Simulation summary

According to HSE06 on r2SCAN geometries, C interstitial at the 30° Shockley partial dislocation in C [No. 227] (Burgers vector 1/6⟨112⟩, line along ⟨110⟩, glide plane (111), core structure: glide set, with its core atoms paired along the line, one defect per 10.1 Å of line) (remark: not checked against measurements) has a Fermi level above the bulk VBM at which the defect in the bulk changes between charge states 0 and -1 of 4.22 eV.
According to HSE06 + one-dimensional multiphonon theory, the Hf<sub>Al</sub> defect in θ-Al<sub>2</sub>O<sub>3</sub> (Al sublattice position coordinated by 6 O atoms, mean separation 1.93 Å, total spin magnetization 0 μB (charge state +1), 1 μB (charge state 0)) (remark: from an extrapolated curve; near or past the s-wave limit, so it only shows fast capture; such values missed their lab check badly, and real capture can be far faster) has an electron trapping cross-section at room temperature, direct multiphonon mechanism, trap charge +1 before capture of 2.9e-13 cm², an electron trapping cross-section at 150 K, direct multiphonon mechanism, trap charge +1 before capture of 5e-13 cm², an electron trapping cross-section at 450 K, direct multiphonon mechanism, trap charge +1 before capture of 2.2e-13 cm², a nonradiative electron capture coefficient at room temperature, direct multiphonon emission, for a center initially in charge state +1 of 5.5e-06 cm³/s and a local Arrhenius activation energy of the electron-capture cross-section σ<sub>n</sub> at about 300 K, trap charge +1 before capture of -0.02 eV.
According to RPBE//r2SCAN+rVV10, the etch reaction MnCl2(s) + 2 SMe2(g) → MnCl2(SMe2)2(g) of bulk solid MnCl<sub>2</sub> [R-3m] (remark: only r2SCAN+rVV10 has a lab check's verdict) has a net reaction energy per atom removed of -0.20 eV.
At the PBEsol on HSE06 geometries level, H<sub>i</sub>–C<sub>B</sub> in zincblende BN (charge +1, spin 1/2, about C3v symmetry, nucleus: B with 4 N at 1.53 to 1.57 Å, 2.3 Å from the atom with the most spin, mean of 3 alike) shows an isotropic ¹¹B hyperfine coupling constant of 18.3 MHz, a b(¹¹B) (A∥ = a + 2b) of 2.26 MHz, a ¹¹B quadrupolar coupling constant C<sub>Q</sub> of 0.61 MHz and an atomic spin population (Voronoi partitioning) of 0.021 electrons.
At the DFT (r2SCAN) level, a-Sn-Zn-O (Sn:Zn = 2:1) containing an H_i defect (q = -1, hydroxyl site: O coordinated by Sn (2.13 Å), Sn (2.13 Å), Sn (2.52 Å), next O 1.83 Å away from H) (remark: a learned potential made the glass; this method's wavenumbers just missed their lab check) shows a harmonic wavenumber of the O–H stretching mode of 3320 cm⁻¹, a d(O–H) of 0.987 Å and a net atomic charge of H from Bader analysis of 0.62 e.
According to r2SCAN+rVV10, a free-standing (111) slab of monoclinic (P21/c) Hf<sub>0.5</sub>Zr<sub>0.5</sub>O<sub>2</sub> with 5 cation layers (alternating Hf and Zr planes, 4 HF adsorbed per 49 Å² cell on each surface) (remark: not checked against measurements; sensitive to the arrangement of H) has an ionization energy shift with respect to the bare film (referenced to the bulk band edge, average of both faces) of 0.58 eV.
According to r2SCAN+rVV10//rev-vdW-DF2, the formation of N<sub>2</sub>* and O* from N<sub>2</sub>O* on the Ir(111) slab with EtCp preadsorbed at a surface density of 1.9 nm⁻² (periodic surface cell of 1.61 square nanometres) (remark: the same calculation in rev-vdW-DF2 missed its lab check on clean surfaces' barriers; no saddle was found on the path) has an energy barrier of the proposed pathway from the adsorbed reactant of 0.00 eV, a proposed-path E<sub>max</sub> relative to infinitely separated product adsorbates of 2.11 eV and an E<sub>max</sub> of the proposed path vs. gas-phase reactant of -1.05 eV.
At the PBEsol (partly with r2SCAN force constants) + T-matrix and Boltzmann transport level, the Cr<sub>i</sub> defect in zincblende GeSi (ordered configuration, +1 charge state, 5 unpaired spins, carrier scattering excluded) (remark: the same calculation in r2SCAN missed its lab check on dopants that give free carriers; leaves out scattering by the defect's spin or reorientation; the real, disordered material conducts heat much less well) shows a lattice thermal conductivity (LTC) with 1 × 10^17 defects/cm^3 at room temperature of 109 W/(m K), a κ<sub>ph</sub> (T = 300 K, n<sub>def</sub> = 1 × 10¹⁸ cm⁻³) of 107 W/(m K), a phononic thermal conductivity at room temperature with 1 × 10¹⁹ defects per cubic centimetre of 92.5 W/(m K), a k<sub>ph</sub> (300 K, defect conc. 1e20 cm⁻³) of 54.4 W/(m K) and a lattice thermal conductivity (LTC) with 1 × 10^21 defects/cm^3 at room temperature of 22.5 W/(m K).